InLaGe$_{2}$O$_{7}$ in C2/m, no. 12 by DFT-PBEsol => formation energy -2.2 eV per atom
CaYZn$_{2}$Ga$_{2}$ in P$\bar{3}$m1, no. 164 by DFT (LDA) (remark: doubtful: it includes the strain energy of another functional's geometry) => formation energy -0.5 eV per atom
V$_{5}$MoC$_{4}$ in P4/m, no. 83 by RPA@r2SCAN => formation energy -0.3 eV per atom
TaSi$_{5}$C$_{6}$ in P$\bar{4}$m2, no. 115 by SCAN (remark: doubtful: it includes the strain energy of another functional's geometry) => formation energy -0.1 eV per atom
Ru$_{5}$Co$_{2}$Ni in R$\bar{3}$m, no. 166 by SCAN+rVV10 (remark: doubtful: it includes the strain energy of another functional's geometry) => formation energy 0.3 eV per atom
Sr2CuGa in R3m by DFT-HSE06 (remark: doubtful: it includes the strain energy of another functional's geometry) => formation energy -0.2 eV per atom
Hf$_{3}$W$_{2}$Se$_{9}$Te in P3m1, no. 156 by rVV10 => formation energy -0.8 eV per atom
VRu2Zn in Fm-3m by SCAN => formation energy -0.3 eV per atom
CaCoF$_{5}$ in C2/m, no. 12 by DFT-r2SCAN => formation energy -3.0 eV per atom
Ga$_{2}$Sb$_{2}$NP$_{3}$ in P3m1, no. 156 by WC (remark: doubtful: it includes the strain energy of another functional's geometry) => formation energy 0.1 eV per atom
Hg$_{2}$SSe in I4$_{1}$/amd, no. 141 by DFT-r2SCAN (remark: doubtful) => formation energy -0.1 eV per atom
Ru$_{2}$SiGe in P2$_{1}$, no. 4 by DFT-PBEsol => formation energy -0.5 eV per atom
Li4WO5 in I4 by DFT-HSE06 => formation energy -2.2 eV per atom
MgV$_{2}$O$_{4}$ in R3m, no. 160 by SCAN+rVV10 (remark: not the ground state; doubtful: it includes the strain energy of another functional's geometry) => formation energy -2.8 eV per atom
GeSiC2 in R3m by SCAN (remark: doubtful: it includes the strain energy of another functional's geometry) => formation energy 0.3 eV per atom
In$_{4}$S$_{2}$Se$_{3}$Te in Pm, no. 6 by rev-vdW-DF2 => formation energy -0.5 eV per atom
Ta$_{2}$Co$_{2}$AlSb in I$\bar{4}$2d, no. 122 by SevenNet-0 (machine-learned potential) => formation energy -0.3 eV per atom
Sn$_{5}$Si$_{3}$ in P$\bar{4}$m2, no. 115 by WC => formation energy 0.1 eV per atom
V3Pb in Cmcm by PET-OMAD-S (machine-learned potential) => formation energy 0.2 eV per atom
Pb$_{2}$Sn$_{3}$HgTe$_{6}$ in C2/m, no. 12 by PET-OMAD-S (machine-learned potential) => formation energy -0.3 eV per atom
BaAg$_{2}$MnS$_{4}$ in I222, no. 23 by DFT-PBEsol => formation energy -0.7 eV per atom
Ag$_{2}$Sc$_{2}$Te$_{3}$Se in Pc, no. 7 by PET-OMAD-S (machine-learned potential) => formation energy -0.7 eV per atom
La2Ru4GeSb3 in P-4m2 by mBEEF => formation energy -0.7 eV per atom
ZrW$_{2}$HfC$_{4}$ in C2/m, no. 12 by SevenNet-0 (machine-learned potential) => formation energy -0.5 eV per atom